Calculations on hexagonal Ag1 Au5 in P-6m2 with WC yield a density of states N(E) averaged over approximately E$_F$ ± 0.4 eV of 0.269 states/eV per atom.
Calculations on germanium replacing indium (site 1 of 2) in trigonal Al1 Ga1 In1 Sb3 in P3m1 (1 in every 6 substituted) with DFT-LDA yield a theoretical ε(lowest unoccupied) − ε(highest occupied) of 0.000 eV.
With DFT (PBEsol), we obtain for cobalt replacing palladium (next to 7 In, 6 Pd and 1 Zn) in monoclinic In5 Pd6 Zn1 in C2/m (1 in every 12 substituted) a density of states N(E) averaged over approximately E$_F$ ± 0.4 eV of 0.404 states/eV per atom, a near-E$_F$ spin polarization of -10.98 % and a largest on-site spin moment of 0.907 μB.
With HSE12s, we obtain for Sn3SiGe4 in Amm2 a density of states N(E) averaged over approximately E$_F$ ± 0.4 eV of 0.045 states/eV per atom.